Simulation summary

Formula & Symmetry & System & Functional & Remark & Result \\
\hline
Sc$_{4}$Pt$_{3}$Zn & P4/mmm & (001) biaxial strain, ε = +0.8% & SG4 & - & theoretical VBM–CBM gap 0.0 eV \\
ordered AlAs$_{0.25}$Sb$_{0.75}$ & R3m & - & SevenNet-l3i5 (machine-learned potential) & - & polycrystalline shear modulus in the Voigt-Reuss-Hill approximation 18.53 GPa; Hill-averaged Young's modulus 49.65 GPa; C$_{11}$ 75.26 GPa; C$_{12}$ 37.06 GPa; C$_{13}$ 38.12 GPa; C$_{33}$ 89.62 GPa \\
SrAg$_{2}$S$_{2}$ & I4/mmm & - & PBEsol+D3 & doubtful & m$_{h}$* (harmonic average over directions) 0.540 mₑ \\
Cr$_{3}$Pt$_{12}$Al & P4/mmm & - & DFT-PBEsol & - & a-axis length 3.866 Å; c 15.46 Å; density 18.14 g cm⁻³; mean distance to the closest neighbouring atom 2.725 Å \\
chalcopyrite CuAlSe$_{2}$ & I$\bar{4}$2d & under biaxial strain of +3% in the (100) plane, other dimensions fixed & DFT-r2SCAN & - & electron effective mass m* 0.14 mₑ \\
Zr$_{3}$Ir$_{2}$PdGaAl$_{2}$ & Amm2 & with the lattice vectors of Ti$_{3}$Ir$_{2}$PdGaAl$_{2}$ & DFT-r2SCAN & - & DOS within ~0.2 eV of E$_{F}$ 0.280 states/eV per atom \\
Hg$_{4}$Mg$_{2}$SeTe$_{5}$ & Cm & - & revPBE0 & - & theoretical direct band gap 1.266 eV \\
MoNbSe$_{2}$Te$_{2}$ & P3m1 & - & DFT-HSE06 & doubtful: it includes the strain energy of another functional's geometry & E$_{f}$ -0.5 eV per atom \\
V$_{4}$Pt & Fmmm & at 12 gigapascals & r2SCAN+rVV10 & - & average volume per atom 13 Å³ per atom \\
MnPdPt2Ni2 & P2/m & - & PET-OMat-S (machine-learned potential) & - & polycrystalline shear modulus in the Voigt-Reuss-Hill approximation 64.08 GPa; Hill-averaged Young's modulus 152.3 GPa; maximum zone-centre vibrational frequency of the computational cell 262.5 cm⁻¹; VRH Poisson's ratio 0.189; longitudinal wave speed c$_{L}$ in a polycrystal 3.518 km s⁻¹; speed of sound (shear waves, polycrystal) 2.179 km s⁻¹ \\
TiPt9Cu2 & I4/mmm & I4/mmm order with 56% unlike pairs & EAM (force field) & - & energy relative to the P4/mmm ordering -2.559 meV atom⁻¹ \\
KFeO$_{3}$ & Pm$\bar{3}$m & with the lattice vectors of KOsO$_{3}$ & DFT-HSE06 & - & net spin moment 1.0 μB/atom \\
ordered Rb$_{0.5}$K$_{2.5}$As & P3m1 & - & BEEF-vdW & - & E$_{f}$ -0.3 eV per atom \\
Fe4NiGa2 & R-3m & -1.5% biaxial strain in the (0001) plane & optB88-vdW & - & DOS within ~0.2 eV of E$_{F}$ 0.428 states/eV per atom; spin polarization near E$_{F}$ 14.88 %; max. atomic spin moment m$_{s}$ 2.159 μ_B \\
W & Pm-3n & - & r2SCAN+SOC & - & DOS within ~0.2 eV of E$_{F}$ 0.326 states/eV per atom \\
SrCaMgH6 & P3m1 & - & DFT-PBEsol & - & average volume per atom 11 Å³ per atom \\